Relaxed structures from a DFT study of W(CO)6 adsorbed on α-cristobalite SiO2(101) with 4.9 Si-CH3 per nm²

They can include metastable forms and reference structures, such as a clean host or a free molecule. Learned potentials proposed many of the starting structures, and made any amorphous part.

A slab (C14H32O62Si32W), relaxed in r2SCAN+rVV10 with the first 40 atoms held:
141
Lattice="12.8567 0 0 -2.0524 12.6918 0 0 0 30" pbc="T T F"
H 7.08 2.814 5
H 3.353 5.987 5
H -0.375 9.16 5
H 8.755 12.333 5
H 1.73 0.184 5.474
H 10.859 3.357 5.474
H 7.132 6.53 5.474
H 3.405 9.703 5.474
O 5.86 1.102 6.332
O 2.133 4.275 6.332
O 11.262 7.448 6.332
O 7.535 10.621 6.332
Si 6.589 2.542 6.355
Si 2.862 5.715 6.355
Si -0.866 8.888 6.355
Si 8.264 12.061 6.355
Si 2.254 0.294 6.843
O 9.267 0.518 6.773
Si 11.383 3.467 6.843
O 5.539 3.691 6.773
Si 7.656 6.64 6.843
O 1.812 6.864 6.773
Si 3.929 9.813 6.843
O 10.941 10.037 6.773
O 0 2.816 6.898
O 9.129 5.989 6.898
O 5.402 9.162 6.898
O 1.675 12.335 6.898
Si 5.232 0.017 7.345
O 2.383 1.84 7.29
Si 1.505 3.19 7.345
O 11.512 5.013 7.29
Si 10.634 6.363 7.345
O 7.785 8.186 7.29
Si 6.907 9.536 7.345
O 4.058 11.358 7.29
O 7.806 2.577 7.414
O 4.078 5.75 7.414
O 0.351 8.923 7.414
O 9.48 12.096 7.414
Si 9.103 1.72 7.841
Si 5.375 4.893 7.841
Si 1.649 8.065 7.846
Si 10.779 11.239 7.842
O 10.408 2.673 7.865
O 6.681 5.845 7.865
O 2.954 9.018 7.865
O -0.775 12.193 7.864
O 5.266 0.644 8.836
O 1.56 3.794 8.842
O 10.665 6.984 8.838
O 6.949 10.154 8.84
O 8.889 1.13 9.324
O 5.155 4.302 9.322
O 1.443 7.481 9.338
O 10.582 10.636 9.323
Si 4.718 0.386 10.331
Si 1.002 3.563 10.335
Si 10.119 6.738 10.335
Si 6.392 9.901 10.333
O 0.215 2.157 10.4
O 9.362 5.314 10.382
O 5.62 8.482 10.355
O 1.906 11.651 10.35
O -0.009 4.77 10.689
O 9.096 7.916 10.744
O 5.371 11.083 10.737
O 10.985 0.608 10.845
Si 9.525 1.295 10.798
O 3.691 1.558 10.755
O 7.258 3.781 10.832
Si 5.796 4.465 10.794
Si 2.067 7.642 10.82
Si -1.651 10.815 10.802
O 3.527 6.956 10.889
O -0.191 10.132 10.889
O 9.682 2.851 11.223
O 5.954 6.021 11.216
O 2.224 9.195 11.248
O -1.492 12.375 11.201
O 5.928 0.416 11.407
Si 12.476 0.998 11.364
O 2.201 3.593 11.423
Si 8.745 4.175 11.357
O 11.335 6.779 11.402
Si 5.032 7.353 11.361
O 7.59 9.925 11.422
Si 1.309 10.536 11.367
O 8.543 0.558 11.842
O 4.821 3.724 11.842
Si -0.211 5.917 11.819
Si 8.924 9.097 11.849
O 10.206 10.092 11.842
Si 5.199 12.267 11.84
Si 3.525 2.749 11.854
O 1.081 6.902 11.87
C 12.41 1.498 13.14
C 8.653 4.732 13.114
C 5.033 7.95 13.112
C 1.328 11.155 13.112
H 7.812 5.418 13.233
H 11.542 2.133 13.324
H 4.105 8.488 13.318
H 5.86 8.633 13.312
H 2.089 11.922 13.26
H 11.621 4.364 13.386
H 9.554 5.248 13.448
H 0.361 11.585 13.378
H 0.442 2.044 13.461
C -0.472 5.138 13.467
C 5.008 11.607 13.545
H 2.584 1.328 13.641
C 3.351 2.098 13.567
C 8.765 8.435 13.559
H 4.213 10.866 13.605
H 7.947 7.72 13.652
H 12.31 0.61 13.768
H 8.484 3.878 13.774
H 0.441 4.66 13.825
H 5.104 7.113 13.808
H 9.691 7.931 13.841
H 1.536 10.343 13.81
H 4.298 1.664 13.895
H 5.935 11.132 13.873
O 2.939 5.64 14.233
H -0.809 5.856 14.215
O -0.516 8.622 14.219
H 3.098 2.906 14.256
H 8.594 9.245 14.271
H 4.777 12.408 14.25
C 2.43 6.32 14.998
C 0.227 8.226 14.991
O 3.614 9.858 15.993
C 2.855 9.01 16.107
W 1.514 7.492 16.411
C 0.204 5.973 16.823
O -0.519 5.126 17.075
C 2.772 6.737 17.838
C 0.584 8.647 17.821
O 3.472 6.312 18.635
O 0.061 9.293 18.606

A slab (C14H32O62Si32W), relaxed in r2SCAN+rVV10 with the first 40 atoms held:
141
Lattice="12.8567 0 0 -2.0524 12.6918 0 0 0 30" pbc="T T F"
H 7.08 2.814 5
H 3.353 5.987 5
H -0.375 9.16 5
H 8.755 12.333 5
H 1.73 0.184 5.474
H 10.859 3.357 5.474
H 7.132 6.53 5.474
H 3.405 9.703 5.474
O 5.86 1.102 6.332
O 2.133 4.275 6.332
O 11.262 7.448 6.332
O 7.535 10.621 6.332
Si 6.589 2.542 6.355
Si 2.862 5.715 6.355
Si -0.866 8.888 6.355
Si 8.264 12.061 6.355
Si 2.254 0.294 6.843
O 9.267 0.518 6.773
Si 11.383 3.467 6.843
O 5.539 3.691 6.773
Si 7.656 6.64 6.843
O 1.812 6.864 6.773
Si 3.929 9.813 6.843
O 10.941 10.037 6.773
O 0 2.816 6.898
O 9.129 5.989 6.898
O 5.402 9.162 6.898
O 1.675 12.335 6.898
Si 5.232 0.017 7.345
O 2.383 1.84 7.29
Si 1.505 3.19 7.345
O 11.512 5.013 7.29
Si 10.634 6.363 7.345
O 7.785 8.186 7.29
Si 6.907 9.536 7.345
O 4.058 11.358 7.29
O 7.806 2.577 7.414
O 4.078 5.75 7.414
O 0.351 8.923 7.414
O 9.48 12.096 7.414
Si 9.103 1.72 7.841
Si 5.375 4.893 7.841
Si 1.648 8.065 7.846
Si 10.779 11.239 7.842
O 10.408 2.673 7.865
O 6.681 5.845 7.865
O 2.954 9.018 7.865
O -0.775 12.193 7.864
O 5.266 0.645 8.836
O 1.56 3.796 8.841
O 10.665 6.984 8.838
O 6.949 10.154 8.84
O 8.889 1.13 9.324
O 5.155 4.301 9.322
O 1.442 7.481 9.337
O 10.584 10.637 9.323
Si 4.719 0.385 10.331
Si 1.003 3.562 10.335
Si 10.12 6.738 10.335
Si 6.393 9.9 10.333
O 1.91 11.649 10.349
O 0.218 2.155 10.397
O 9.365 5.313 10.383
O 5.622 8.481 10.355
O -0.01 4.766 10.692
O 9.097 7.915 10.745
O 5.371 11.082 10.738
O 10.986 0.607 10.844
Si 9.526 1.294 10.797
O 3.691 1.555 10.756
O 7.259 3.78 10.83
Si 5.797 4.464 10.793
Si 2.068 7.639 10.818
Si -1.65 10.814 10.802
O 3.529 6.955 10.884
O -0.188 10.133 10.889
O 9.682 2.849 11.224
O 5.954 6.019 11.216
O 2.225 9.193 11.248
O -1.491 12.374 11.202
O 5.93 0.416 11.405
Si 12.477 0.998 11.363
O 2.202 3.592 11.422
Si 8.746 4.174 11.357
O 11.338 6.78 11.401
Si 5.033 7.351 11.359
O 7.592 9.925 11.421
Si 1.312 10.535 11.367
O 8.545 0.555 11.842
O 4.822 3.721 11.842
Si -0.209 5.916 11.819
Si 8.926 9.097 11.849
O 10.208 10.091 11.841
Si 5.2 12.266 11.84
Si 3.525 2.747 11.853
O 1.084 6.898 11.87
C 12.411 1.502 13.138
C 8.652 4.731 13.114
C 5.03 7.947 13.11
C 1.335 11.156 13.112
H 7.81 5.417 13.232
H 2.08 11.941 13.25
H 11.543 2.139 13.318
H 4.103 8.491 13.313
H 5.859 8.625 13.316
H 11.617 4.371 13.393
H 9.552 5.248 13.449
H 0.361 11.564 13.389
H 0.443 2.046 13.458
C -0.472 5.142 13.47
C 5.008 11.607 13.544
H 2.585 1.324 13.639
C 3.35 2.097 13.567
C 8.765 8.435 13.56
H 4.209 10.869 13.604
H 7.95 7.719 13.653
H 12.308 0.615 13.768
H 8.482 3.877 13.774
H 0.44 4.661 13.828
H 5.092 7.109 13.806
H 9.693 7.934 13.843
H 1.571 10.351 13.808
H 4.297 1.665 13.897
H 5.933 11.128 13.872
H -0.805 5.864 14.216
O -0.498 8.634 14.186
H 3.093 2.904 14.255
O 2.93 5.631 14.265
H 8.592 9.246 14.271
H 4.779 12.409 14.25
C 2.419 6.32 15.019
C 0.238 8.245 14.969
O 3.649 9.84 15.99
C 2.873 9.008 16.103
W 1.504 7.518 16.411
C 0.164 6.026 16.831
O -0.577 5.196 17.09
C 0.579 8.711 17.793
C 2.732 6.759 17.861
O 0.062 9.38 18.562
O 3.415 6.331 18.671

A slab (C14H32O62Si32W), relaxed in r2SCAN+rVV10 with the first 40 atoms held:
141
Lattice="12.8567 0 0 -2.0524 12.6918 0 0 0 30" pbc="T T F"
H 7.08 2.814 5
H 3.353 5.987 5
H -0.375 9.16 5
H 8.755 12.333 5
H 1.73 0.184 5.474
H 10.859 3.357 5.474
H 7.132 6.53 5.474
H 3.405 9.703 5.474
O 5.86 1.102 6.332
O 2.133 4.275 6.332
O 11.262 7.448 6.332
O 7.535 10.621 6.332
Si 6.589 2.542 6.355
Si 2.862 5.715 6.355
Si -0.866 8.888 6.355
Si 8.264 12.061 6.355
Si 2.254 0.294 6.843
O 9.267 0.518 6.773
Si 11.383 3.467 6.843
O 5.539 3.691 6.773
Si 7.656 6.64 6.843
O 1.812 6.864 6.773
Si 3.929 9.813 6.843
O 10.941 10.037 6.773
O 0 2.816 6.898
O 9.129 5.989 6.898
O 5.402 9.162 6.898
O 1.675 12.335 6.898
Si 5.232 0.017 7.345
O 2.383 1.84 7.29
Si 1.505 3.19 7.345
O 11.512 5.013 7.29
Si 10.634 6.363 7.345
O 7.785 8.186 7.29
Si 6.907 9.536 7.345
O 4.058 11.358 7.29
O 7.806 2.577 7.414
O 4.078 5.75 7.414
O 0.351 8.923 7.414
O 9.48 12.096 7.414
Si 9.103 1.72 7.841
Si 5.376 4.892 7.847
Si 1.65 8.066 7.841
Si 10.778 11.24 7.841
O 10.409 2.672 7.865
O 6.681 5.845 7.865
O 2.953 9.02 7.865
O -0.774 12.192 7.865
O 5.288 0.62 8.842
O 1.537 3.811 8.838
O 10.676 6.982 8.84
O 6.94 10.162 8.837
O 8.883 1.129 9.323
O 5.172 4.309 9.338
O 1.451 7.462 9.322
O 10.564 10.649 9.324
Si 4.73 0.391 10.335
Si 0.99 3.565 10.335
Si 10.119 6.729 10.332
Si 6.392 9.906 10.332
O 0.232 2.142 10.382
O 9.346 5.31 10.352
O 5.631 8.48 10.352
O 1.888 11.678 10.403
O 3.721 1.601 10.685
O -0.033 4.744 10.744
O 9.098 7.911 10.737
O 10.986 0.609 10.834
Si 9.524 1.293 10.794
Si 5.794 4.47 10.821
Si 2.075 7.641 10.8
O -0.197 10.126 10.845
Si -1.657 10.815 10.797
O 5.366 11.079 10.754
O 7.254 3.785 10.892
O 3.535 6.957 10.885
O 9.681 2.849 11.216
O 5.951 6.024 11.248
O 2.236 9.202 11.196
O -1.499 12.37 11.222
O 5.928 0.421 11.424
Si 12.473 1.002 11.358
O 2.204 3.605 11.404
Si 8.76 4.182 11.361
O 11.317 6.753 11.421
Si 5.034 7.363 11.367
O 7.601 9.935 11.408
Si 1.293 10.516 11.364
O 8.548 0.553 11.843
Si 3.517 2.744 11.818
Si -0.205 5.925 11.849
O 1.076 6.921 11.841
Si 8.926 9.094 11.84
O 10.217 10.078 11.842
O 4.807 3.732 11.871
Si 5.199 12.268 11.854
C 12.383 1.559 13.115
C 8.769 4.784 13.11
C 5.043 7.978 13.112
C 1.23 11.009 13.142
H 11.549 2.254 13.233
H 7.835 5.309 13.324
H 9.587 5.48 13.299
H 5.829 8.716 13.278
H 0.356 11.633 13.333
H 2.505 1.173 13.374
H 4.087 8.446 13.357
C 3.26 1.955 13.463
H 0.432 2.065 13.451
C 8.738 8.436 13.545
H 2.114 11.563 13.461
C -0.366 5.263 13.559
H 7.946 7.69 13.606
H 4.256 10.849 13.641
C 5.028 11.615 13.566
H 11.67 4.552 13.653
H 12.204 0.706 13.773
H 4.177 1.484 13.819
H 8.86 3.952 13.809
H 0.559 4.755 13.84
H 5.203 7.158 13.812
H 1.143 10.117 13.767
H 9.667 7.966 13.874
H 5.973 11.173 13.889
O 6.694 2.468 14.19
H 2.914 2.663 14.215
H 8.501 9.236 14.25
O 3.201 5.411 14.255
H -0.532 6.074 14.271
H 4.783 12.422 14.259
C 6.188 3.136 14.967
C 3.957 5.011 15.013
O 7.311 6.696 15.984
C 6.576 5.829 16.1
W 5.274 4.278 16.405
C 4.005 2.724 16.813
O 3.305 1.855 17.062
C 6.57 3.537 17.804
C 4.335 5.39 17.845
O 7.294 3.123 18.586
O 3.806 6.01 18.646

A slab (C14H32O62Si32W), relaxed in r2SCAN+rVV10 with the first 40 atoms held:
141
Lattice="12.8567 0 0 -2.0524 12.6918 0 0 0 30" pbc="T T F"
H 7.08 2.814 5
H 3.353 5.987 5
H -0.375 9.16 5
H 8.755 12.333 5
H 1.73 0.184 5.474
H 10.859 3.357 5.474
H 7.132 6.53 5.474
H 3.405 9.703 5.474
O 5.86 1.102 6.332
O 2.133 4.275 6.332
O 11.262 7.448 6.332
O 7.535 10.621 6.332
Si 6.589 2.542 6.355
Si 2.862 5.715 6.355
Si -0.866 8.888 6.355
Si 8.264 12.061 6.355
Si 2.254 0.294 6.843
O 9.267 0.518 6.773
Si 11.383 3.467 6.843
O 5.539 3.691 6.773
Si 7.656 6.64 6.843
O 1.812 6.864 6.773
Si 3.929 9.813 6.843
O 10.941 10.037 6.773
O 0 2.816 6.898
O 9.129 5.989 6.898
O 5.402 9.162 6.898
O 1.675 12.335 6.898
Si 5.232 0.017 7.345
O 2.383 1.84 7.29
Si 1.505 3.19 7.345
O 11.512 5.013 7.29
Si 10.634 6.363 7.345
O 7.785 8.186 7.29
Si 6.907 9.536 7.345
O 4.058 11.358 7.29
O 7.806 2.577 7.414
O 4.078 5.75 7.414
O 0.351 8.923 7.414
O 9.48 12.096 7.414
Si 9.103 1.719 7.841
Si 5.376 4.893 7.841
Si 1.649 8.066 7.84
Si 10.777 11.239 7.841
O 10.408 2.672 7.866
O 6.681 5.846 7.865
O 2.954 9.019 7.865
O -0.774 12.191 7.865
O 5.271 0.628 8.843
O 1.544 3.805 8.842
O 10.676 6.973 8.845
O 6.952 10.161 8.839
O 8.89 1.116 9.319
O 5.166 4.297 9.322
O 1.444 7.466 9.32
O 10.564 10.637 9.32
Si 4.739 0.346 10.341
O 0.264 2.086 10.349
Si 1.006 3.518 10.336
Si 10.141 6.69 10.341
O 5.673 8.433 10.319
Si 6.416 9.867 10.332
O 9.39 5.262 10.356
O 1.939 11.608 10.361
O 11.004 0.579 10.82
Si 9.54 1.258 10.789
O 3.701 1.504 10.773
O 7.272 3.755 10.83
Si 5.811 4.438 10.795
O -0.038 4.669 10.77
O 3.554 6.934 10.835
Si 2.087 7.608 10.793
O 9.106 7.851 10.772
O -0.18 10.097 10.82
Si -1.643 10.779 10.79
O 5.374 11.015 10.78
O 9.689 2.808 11.23
O 5.965 5.988 11.24
O 2.233 9.156 11.241
O -1.489 12.328 11.231
Si 12.493 0.968 11.343
Si 8.765 4.141 11.349
Si 5.051 7.329 11.33
O 5.954 0.378 11.411
O 2.217 3.551 11.412
O 11.351 6.718 11.418
O 7.623 9.889 11.412
Si 1.307 10.488 11.351
O 8.572 0.499 11.832
O 4.831 3.684 11.83
O 1.117 6.837 11.822
O 10.242 10.026 11.834
Si 3.537 2.709 11.851
Si -0.186 5.873 11.851
Si 8.945 9.051 11.855
Si 5.217 12.224 11.856
C 12.415 1.552 13.092
C 8.696 4.721 13.098
C 5.005 7.964 13.062
C 1.219 11.072 13.098
H 11.597 2.266 13.203
H 7.879 5.436 13.214
H 4.183 8.675 13.168
H 0.382 11.764 13.21
H 5.927 8.472 13.347
H 0.476 2.042 13.419
H 9.617 5.209 13.417
H 2.124 11.589 13.418
C 3.359 2.087 13.576
C -0.329 5.247 13.579
C 8.782 8.425 13.579
C 5.045 11.614 13.585
H 2.598 1.311 13.66
H 11.731 4.514 13.701
H 7.988 7.686 13.682
H 4.228 10.902 13.699
H 12.22 0.712 13.763
H 8.499 3.881 13.769
H 4.836 7.146 13.764
H 1.05 10.227 13.77
H 4.308 1.673 13.923
H 0.611 4.766 13.862
H 9.719 7.955 13.885
H 5.968 11.12 13.897
H 3.083 2.903 14.248
H -0.508 6.07 14.273
H 8.578 9.246 14.27
H 4.867 12.449 14.266
O 1.904 7.703 14.644
O 5.47 4.558 14.744
C 2.464 7.035 15.382
C 4.714 5.043 15.45
O 1.326 3.565 16.468
C 2.088 4.409 16.587
W 3.448 5.928 16.801
C 4.801 7.457 16.961
O 5.556 8.312 17.028
C 2.271 6.806 18.226
C 4.399 4.898 18.292
O 1.624 7.295 19.031
O 4.927 4.332 19.134
